Simulation summary

Calculations on orthorhombic V2CaO5 (space group Pmmn) with vdW-DF-cx (remark: not the ground state) yield a largest single-site spin moment (m_max) of 0.953 μB.
Calculations on monoclinic RhCs4O4 (space group C2/m) with r²SCAN yield a largest single-site spin moment (m_max) of 1.467 μB.
With r²SCAN, we obtain for a neutral lutetium-on-sodium antisite defect (LuNa) (site 1 of 2) in rhombohedral LuNa3Cl6 (space group R-3) (30-site supercell) (remark: doubtful: two programs disagree under PBEsol) a largest single-site spin moment (m_max) of 0.653 μB.
With LDA+U, we obtain for monoclinic Cu2Na3SbO6 (space group C2/m) (remark: not the ground state) a largest single-site spin moment (m_max) of 0.010 μB.
Calculations on orthorhombic GaCrAg2F8 (space group Cmmm) with r²SCAN+rVV10 yield a largest single-site spin moment (m_max) of 2.520 μB.
Calculations on Nb substituting for Ge in orthorhombic CuGeO3 (space group Pmma) (1 in 6) with rVV10 (remark: not the ground state) yield a largest single-site spin moment (m_max) of 0.581 μB.
With HSE, we obtain for orthorhombic Cu2YGd3O8 (space group Amm2) (remark: doubtful) a largest single-site spin moment (m_max) of 6.841 μB.
With DFT-LDA, we obtain for trigonal OsBaTeO6 (space group P312) a largest single-site spin moment (m_max) of 1.369 μB.
With BLYP, we obtain for a neutral missing indium atom (VIn) (site 1 of 4) in monoclinic AlGa3In4P8 (space group Pm) (32-site supercell) a largest single-site spin moment (m_max) of 0.296 μB.
Calculations on a (110)-oriented orthorhombic VTiO4 surface (space group C222_1) (film thickness 13.8 Å) with HSE yield a largest single-site spin moment (m_max) of 1.450 μB.
Calculations on a (100)-oriented trirutile nickel antimonate surface (film thickness 4.7 Å) with r²SCAN yield a largest single-site spin moment (m_max) of 1.670 μB.
With BLYP, we obtain for a (010)-oriented O′3-type Na3SbCo2O6 surface (film thickness 13.6 Å) a largest single-site spin moment (m_max) of 2.578 μB.
Calculations on tetragonal potassium pentafluoromanganate(III) (space group P4/mmm) with r²SCAN (remark: not the ground state) yield a largest single-site spin moment (m_max) of 3.725 μB.
With r²SCAN+rVV10, we obtain for monoclinic lead cobalt tungstate (space group C2/m) (remark: not the ground state) a largest single-site spin moment (m_max) of 2.668 μB.
Calculations on tetragonal FeAgI4 (space group I-4) with SCAN+rVV10 (remark: not the ground state) yield a largest single-site spin moment (m_max) of 3.675 μB.
With r²SCAN, we obtain for a (10-10)-oriented trigonal TiTl2LiCl6 surface (space group P-3m1) (film thickness 11.9 Å) a largest single-site spin moment (m_max) of 0.846 μB.
Calculations on indium-site mercury (HgIn) (4-fold site) in monoclinic ordered In1.5Al0.5Se3 (space group Cm) (1 in every 12 substituted) with r²SCAN+D3(BJ) yield a largest single-site spin moment (m_max) of 0.153 μB.
Calculations on ScVAs2O8 (space group C2/m) with r²SCAN yield a largest single-site spin moment (m_max) of 1.849 μB.
With HSE, we obtain for triclinic SnCuF6 (space group P-1) a largest single-site spin moment (m_max) of 0.864 μB.
With HSE, we obtain for cubic RuIn15Sb16 (space group I-43m) a largest single-site spin moment (m_max) of 0.029 μB.
With HSE, we obtain for trigonal NiMg2O3 (space group P-3m1) a largest single-site spin moment (m_max) of 1.731 μB.
With HSE, we obtain for BaRu2O8 (space group P-1) a largest single-site spin moment (m_max) of 0.526 μB.
Calculations on the (001) surface of Cr4SnS8 (space group F-43m) (10.0 Å film) with HSEsol yield a largest single-site spin moment (m_max) of 2.987 μB.
With GGA-PBEsol, we obtain for a neutral O vacancy (site 1 of 3) in KGaCr2O8 (space group C2/m) (36-atom cell) (remark: doubtful: differences from other cells or methods may come from unequal k-meshes, smearings or other settings) a largest single-site spin moment (m_max) of 1.192 μB.